the Al(C$_2$H$_5$)$_2$Cl adsorbate on the Al/Sc-terminated Al$_3$Sc(111) facet was studied in r2SCAN+rVV10//rev-vdW-DF2 (remark: the same calculation in rev-vdW-DF2 missed its lab check), where its adsorption energy (negative if bound) equals -1.74 eV and its formation energy (against Al(s), CH4(g), HCl(g) and H2(g)) equals 0.27 eV.
Within rev-vdW-DF2, (CH3)2NNH2 on EtCp-precovered Ru(0001) (1.9 EtCp/nm²) (1.59 nm² cell) (remark: this method missed its lab check on clean surfaces) is found to have an adsorption energy (negative if bound) of -1.14 eV.
Within rev-vdW-DF2, the CH$_3$C(CH$_2$)CH$_3$ adsorbate on the Al/Ni-terminated NiAl(110) facet (remark: this method missed its lab check) is found to have an adsorption energy (negative if bound) of -0.49 eV and a formation energy (against CH4(g) and H2(g)) of 2.80 eV.
Within r2SCAN+rVV10//rev-vdW-DF2, Al(CH$_3$)$_2$F on the (111) surface of rhodium (remark: the same calculation in rev-vdW-DF2 missed its lab check; some starts fell apart, so it may be short-lived; the slab's lower magnetic state isn't used) is found to have an adsorption energy (negative if bound) of -2.42 eV and a formation energy (against Al(s), CH4(g), HF(g) and H2(g)) of -2.42 eV.
Within rev-vdW-DF2//r2SCAN+rVV10, hexafluorobutadiene adsorbed on bare α-quartz SiO2(0001), closed by siloxane bridges (coverage 0.70 per nm², intact) (remark: not checked against measurements) is found to have an adsorption energy (negative if bound) of -0.33 eV.
O$_3$ adsorption on fluorinated rutile-phase TiO$_2$(110) (5.2 F_t and 5.2 F_br per nm²) (non-dissociative adsorption, θ = 0.87 nm⁻²) was studied in HSE06-D3//r2SCAN+rVV10 (remark: not checked against measurements; depends on the slab's thickness; the surface is metastable, as it has a lower form), where its adsorption energy (negative if bound) equals -0.18 eV.
Within ωB97M-V//r2SCAN+rVV10, MeOH adsorbed on Si(110), with one H on each top Si atom (non-dissociative adsorption, θ = 0.80 nm⁻²) (remark: not checked against measurements) is found to have an adsorption energy (negative if bound) of -0.25 eV.
AlH$_2$I on the (110) surface of molybdenum was studied in optB88-vdW//rev-vdW-DF2 (remark: the same calculation in rev-vdW-DF2 missed its lab check; a bond is so stretched that an adsorbate may be little more than its pieces), where its adsorption energy (negative if bound) equals -3.62 eV and its formation energy (against Al(s), HI(g) and H2(g)) equals -3.87 eV.
ZrCl4 adsorbed on bare β-Si3N4(0001) (coverage 0.67 per nm², intact) was studied in HSE06-D3//r2SCAN+rVV10 (remark: not checked against measurements; the surface is metastable, as it has a lower form), where its adsorption energy (negative if bound) equals -6.43 eV.
Within rev-vdW-DF2//r2SCAN+rVV10, SiCl2 adsorbed on amorphous HfO2 with 6.7 OH per nm² (coverage 0.84 per nm², intact) (remark: not checked against measurements; one small patch, and a learned potential made the glass; a bond of the surface opens) is found to have an adsorption energy (negative if bound) of -1.76 eV.
B$_2$H$_6$ on unpassivated InP(110) (non-dissociative adsorption, θ = 0.68 nm⁻²) was studied in r2SCAN+rVV10 (remark: this method missed its lab check), where its adsorption energy (negative if bound) equals -0.38 eV.
ZrCp(NMe2)3 adsorbed on a free monolayer of h-BN (non-dissociative adsorption, θ = 0.74 nm⁻²) was studied in HSE06-D3//r2SCAN+rVV10 (remark: not checked against measurements), where its adsorption energy (negative if bound) equals -0.74 eV.
Within vdW-DF2, SiMe3(OH) adsorbed on bare Co(0001) (non-dissociative adsorption, θ = 1.19 nm⁻²) (remark: the same calculation in r2SCAN+rVV10 missed its lab check) is found to have an adsorption energy (negative if bound) of -0.54 eV.
pyrrole adsorbed on Ir(111), with a quarter layer of O in fcc hollows (2×2) (non-dissociative adsorption, θ = 0.98 nm⁻²) was studied in vdW-DF2 (remark: not checked against measurements; a bond of the surface opens), where its adsorption energy (negative if bound) equals -0.29 eV.
Within RPBE//rev-vdW-DF2, CO on Co/Si-terminated CoSi(100) with 9.4 preadsorbed SiCl per nm² (A = 1.17 nm²) (remark: the same calculation in rev-vdW-DF2 missed its lab check on clean surfaces; the layer rearranges into a higher form than its reference, and a lower one may exist) is found to have an adsorption energy (negative if bound) of 0.51 eV and a change in adsorption energy from the clean surface (positive if weaker) of 2.23 eV.
Within RPBE//rev-vdW-DF2, SiFI3 adsorbed on Si-terminated C49-TiSi2(021) (axes a < c < b) (remark: the same calculation in rev-vdW-DF2 missed its lab check; some starts fell apart, so it may be short-lived) is found to have an adsorption energy (negative if bound) of 0.29 eV and a formation energy (against HF(g), SiH4(g), HI(g) and H2(g)) of -2.52 eV.